Q: What does LAK give for PtNi4Ge3 in Pm?
A: The density of states within about 0.2 eV of the Fermi energy is 0.468 states/eV per atom.

Task: estimate the DFT (PBEsol) result for TiMoN2 in P63/mmc.
Answer: density of states within about 0.2 eV of the Fermi energy 0.590 states/eV per atom

Task: estimate the SCAN result for Co2PtPdSi4 in Pm.
Answer: density of states within about 0.2 eV of the Fermi energy 0.230 states/eV per atom

Task: estimate the PW91 result for TiNbCo4Al2 in P-4m2 (remark: doubtful: the average over energy may be far from the value at the Fermi level itself, and can even change the other way).
Answer: density of states within about 0.2 eV of the Fermi energy 0.915 states/eV per atom

Task: estimate the DFT (PBEsol) result for ordered NiSi0.75Ge0.25 in Pm (+3% uniaxial strain along [100]) (remark: doubtful: the k-mesh, or the interpolation on it, may be too coarse).
Answer: density of states within about 0.2 eV of the Fermi energy 0.277 states/eV per atom

Q: What does r2SCAN meta-GGA give for Cr2WTaP4 in Amm2?
A: The density of states within about 0.2 eV of the Fermi energy is 0.383 states/eV per atom.

Task: estimate the rev-vdW-DF2 result for Au2PdPt in P2/m (+1.5% uniaxial strain along [001]).
Answer: density of states within about 0.2 eV of the Fermi energy 0.656 states/eV per atom and mean Fermi speed 4.845 10⁵ m/s

Task: estimate the rSCAN result for Ni2CoRuB4 in Pm.
Answer: density of states within about 0.2 eV of the Fermi energy 0.384 states/eV per atom